Computed values

Q: What does r²SCAN give for a Ga atom (neighbours O at 1.89, 1.93, 1.96, 1.96 and 2.00 Å; nearest metal Ga at 2.89 Å; 5.22 Å from the defect) at an O vacancy holding two H (charge +1; as one H on metal and a hydroxyl; the missing O was bonded to 3 Ga; nearest metals Ga at 2.0 Å, Ga at 2.2 Å, Ga at 2.6 Å, Ga at 2.7 Å and Ga at 2.9 Å) in glassy Ga2O3 (remark: a learned potential made the glass; this form is never the stable one in HSE06)?
A: The net s spin on the atom (in its PAW sphere) is 0.004 electrons, the net p spin on the atom (in its PAW sphere) is 0.004 electrons and the net d spin on the atom (in its PAW sphere) is 0.002 electrons.

Q: What does LAK on r2SCAN geometries give for a Ga atom (neighbours O at 1.83, 1.88 and 1.90 Å; H at 1.54 Å; nearest metal Ga at 2.94 Å; 1.54 Å from the defect) at an O vacancy holding one H (charge 0; as H on metal; the missing O was bonded to 2 Ga and 1 Zn; nearest metals Ga at 1.8 Å, Ga at 2.1 Å, Zn at 2.4 Å, Ga at 3.6 Å and Ga at 3.6 Å) in a-GaZnO (Ga:Zn = 2:1) (remark: a learned potential made the glass; it may ionize in a larger cell; this form is never the stable one in HSE06)?
A: The net s spin on the atom (in its PAW sphere) is 0.009 electrons, the net p spin on the atom (in its PAW sphere) is 0.012 electrons and the net d spin on the atom (in its PAW sphere) is 0.004 electrons.

Q: What does HSE06 on r2SCAN geometries give for an H atom (neighbours Ga at 1.58 Å (which has 3 O), In at 2.13 Å (4 O); nearest O at 2.59 and 2.79 Å) at an O vacancy holding one H (charge 0; as H on metal; the missing O was bonded to 1 In and 2 Ga; nearest metals Ga at 1.7 Å, In at 2.3 Å, Ga at 2.5 Å, Ga at 3.5 Å and Zn at 3.6 Å) in amorphous InGaZnO4 of low density (5.53 g/cm³) (remark: a learned potential made the glass; it may ionize in a larger cell; this form is never the stable one in HSE06)?
A: The net s spin on the atom (in its PAW sphere) is 0.013 electrons.

Q: What does LAK on r2SCAN geometries give for a Ga atom (neighbours O at 1.86, 1.92, 1.92, 2.04 and 2.13 Å; nearest metal Ga at 3.01 Å; 4.83 Å from the defect) at an O vacancy holding two H (charge +1; as H2; the missing O was bonded to 3 Ga; nearest metals Ga at 1.7 Å, Ga at 2.6 Å, Ga at 2.8 Å, Ga at 2.9 Å and Ga at 3.4 Å) in a-GaZnO (Ga:Zn = 5:1) (remark: a learned potential made the glass; this form is never the stable one in HSE06)?
A: The net s spin on the atom (in its PAW sphere) is 0.003 electrons, the net p spin on the atom (in its PAW sphere) is 0.002 electrons and the net d spin on the atom (in its PAW sphere) is 0.001 electrons.

Task: estimate the r²SCAN result for a Zn atom (neighbours O at 1.93, 1.96, 2.05 and 2.06 Å; H at 1.87 Å; nearest metal Zn at 2.77 Å; 1.87 Å from the defect) at interstitial H (charge 0; as H on metal; nearest metals Zn at 1.6 Å, Zn at 1.9 Å, In at 2.4 Å, Zn at 3.1 Å and Zn at 3.2 Å) in a-InZnO (In:Zn = 1:1) (remark: a learned potential made the glass; the structure isn't a minimum in HSE06; this form is never the stable one in HSE06).
Answer: net s spin on the atom (in its PAW sphere) -0.006 electrons, net p spin on the atom (in its PAW sphere) -0.005 electrons and net d spin on the atom (in its PAW sphere) 0.045 electrons

Q: What does LAK on r2SCAN geometries give for an O atom (neighbours Zn at 1.93 Å (which has 4 O), In at 2.08 Å (5 O), In at 2.30 Å (6 O); 2.66 Å from the defect) at an O vacancy (charge +1; the missing O was bonded to 3 In; nearest metals In at 2.0 Å, In at 2.0 Å, In at 2.3 Å, Zn at 3.4 Å and Zn at 3.5 Å) in a-InZnO (In:Zn = 5:1) (remark: a learned potential made the glass; it may ionize in a larger cell; this form is never the stable one in HSE06)?
A: The net s spin on the atom (in its PAW sphere) is 0.006 electrons and the net p spin on the atom (in its PAW sphere) is 0.059 electrons.

Q: What does HSE06 on r2SCAN geometries give for an O atom (neighbours Ga at 1.89 Å (which has 4 O), Zn at 2.06 Å (4 O), In at 2.13 Å (6 O), Zn at 2.28 Å (5 O); 2.31 Å from the defect) at interstitial H (charge 0; as H on metal; nearest metals Zn at 1.7 Å, Ga at 2.3 Å, Ga at 2.6 Å, Ga at 2.9 Å and Ga at 3.0 Å) in amorphous In-Ga-Zn oxide (In:Ga:Zn = 1:2:1) (remark: a learned potential made the glass; this form is never the stable one in HSE06)?
A: The net s spin on the atom (in its PAW sphere) is 0.007 electrons and the net p spin on the atom (in its PAW sphere) is 0.091 electrons.

Q: What does r²SCAN give for a Zn atom (neighbours O at 1.88, 1.92, 2.02 and 2.08 Å; H at 1.74 Å; nearest metal Zn at 2.71 Å; 1.74 Å from the defect) at interstitial H (charge 0; as H on metal; nearest metals Zn at 1.7 Å, Zn at 2.0 Å, In at 3.1 Å, Ga at 3.1 Å and Zn at 3.3 Å) in amorphous In-Ga-Zn-O (In:Ga:Zn = 2:1:2) (remark: a learned potential made the glass; the structure isn't a minimum in HSE06; this form is never the stable one in HSE06)?
A: The net s spin on the atom (in its PAW sphere) is -0.012 electrons, the net p spin on the atom (in its PAW sphere) is -0.004 electrons and the net d spin on the atom (in its PAW sphere) is 0.094 electrons.

Task: estimate the r²SCAN result for a Ga atom (neighbours O at 1.81, 1.82 and 1.87 Å; nearest metal Ga at 3.12 Å; 1.87 Å from the defect) at an O vacancy (charge +1; the missing O was bonded to 1 In and 2 Ga; nearest metals Ga at 1.8 Å, Ga at 1.9 Å, In at 2.3 Å, In at 3.5 Å and Ga at 3.6 Å) in a-InGaO (In:Ga = 1:1) (remark: a learned potential made the glass; this form is never the stable one in HSE06).
Answer: net s spin on the atom (in its PAW sphere) 0.028 electrons, net p spin on the atom (in its PAW sphere) 0.048 electrons and net d spin on the atom (in its PAW sphere) 0.014 electrons

Task: estimate the HSE06 on r2SCAN geometries result for an H atom (neighbours Ga at 2.04 Å (which has 4 O); nearest O at 2.29 and 2.36 Å) with the most spin in its sphere at interstitial H (charge 0; as H on metal; nearest metals Ga at 2.0 Å, Ga at 2.7 Å, Ga at 2.8 Å, Ga at 3.0 Å and Ga at 3.1 Å) in a-InGaO (In:Ga = 1:2) (remark: a learned potential made the glass; this form is never the stable one in HSE06).
Answer: net s spin on the atom (in its PAW sphere) 0.337 electrons

Q: What does r²SCAN give for an In atom (neighbours O at 2.05, 2.07, 2.10, 2.13 and 2.32 Å; nearest metal In at 3.20 Å; 4.96 Å from the defect) at an O vacancy holding one H (charge 0; as H on metal; the missing O was bonded to 2 Ga and 1 Zn; nearest metals Ga at 1.7 Å, Ga at 1.8 Å, Zn at 2.0 Å, Ga at 3.5 Å and Zn at 3.6 Å) in amorphous In-Ga-Zn oxide (In:Ga:Zn = 1:3:2) (remark: a learned potential made the glass; this form is never the stable one in HSE06)?
A: The net s spin on the atom (in its PAW sphere) is 0.003 electrons, the net p spin on the atom (in its PAW sphere) is 0.003 electrons and the net d spin on the atom (in its PAW sphere) is 0.001 electrons.

Q: What does LAK on r2SCAN geometries give for an In atom (neighbours O at 2.03, 2.09, 2.12, 2.24 and 2.26 Å; nearest metal Zn at 3.01 Å; 3.2 Å from the defect) at interstitial H (charge 0; as H on metal; nearest metals Zn at 1.8 Å, Zn at 2.0 Å, In at 2.3 Å, In at 3.0 Å and Zn at 3.1 Å) in a-InZnO (In:Zn = 1:3) (remark: a learned potential made the glass; the structure isn't a minimum in HSE06; this form is never the stable one in HSE06)?
A: The net s spin on the atom (in its PAW sphere) is -0.002 electrons, the net p spin on the atom (in its PAW sphere) is -0.002 electrons and the net d spin on the atom (in its PAW sphere) is 0.000 electrons.